Simulation summary

Task: estimate the r²SCAN result for the Mg 2p core level of MgO (Fm-3m) (reference: magnesium, in space group 194).
Answer: binding energy from the valence band top 47.72 eV, binding energy shift -1.78 eV, initial state part of the shift -4.13 eV and screening part of the shift 2.36 eV

Task: estimate the HSE result for the zinc 2p3/2 core state in stannite-type Cu₂ZnGeS₄.
Answer: binding energy from the valence band top 1018.89 eV

Q: What does r²SCAN give for the oxygen 1s core state in SO₃ (P2₁/c, monoclinic) (reference: IrO2, in space group 136)?
A: The binding energy from the valence band top is 529.97 eV, the binding energy shift is -0.03 eV, the initial state part of the shift is -3.00 eV and the screening part of the shift is 2.96 eV.

Task: estimate the r2SCAN+U result for the yttrium 3d5/2 core state in Ba₅Y₈Mn₄O₂₁ (I4/m, tetragonal).
Answer: binding energy from the valence band top 156.79 eV

Q: What does r²SCAN give for the S 2p core level of chalcopyrite AgGaS2 (I-42d) (reference: 2H-TaS2, in space group 194)?
A: The binding energy from the valence band top is 161.45 eV, the binding energy shift is 0.64 eV, the initial state part of the shift is 0.06 eV and the screening part of the shift is 0.58 eV.

Task: estimate the HSE result for the silicon 2p3/2 core state in wurtzite-kesterite Cu₂ZnSiS₄.
Answer: binding energy from the valence band top 100.56 eV

Task: estimate the HSE result for the selenium 3d5/2 core state in CuSc₅Se₈ (F4̄3m, cubic).
Answer: binding energy from the valence band top 52.36 eV

Q: What does HSE give for the chromium 2p3/2 core state in breathing pyrochlore CuInCr₄S₈?
A: The binding energy from the valence band top is 572.80 eV.